Computed values

DFT-r2SCAN gives the 197Au Mössbauer parameters of intermetallic Sc4Rh2PtAu (R-3m) a quadrupole splitting (Au) of -0.16 mm/s, a field gradient Vzz (Au) of -1.54 ×10²¹ V/m² and a field gradient's asymmetry (Au) of 0.00.
DFT-r2SCAN predicts that intermetallic Au2AgAl (I4/mmm) has a field gradient Vzz (Au) of 3.91 ×10²¹ V/m², a field gradient's asymmetry (Au) of 0.00, a quadrupole coupling size (Au) of 51.7 MHz and a highest NQR line (Au) of 25.8 MHz.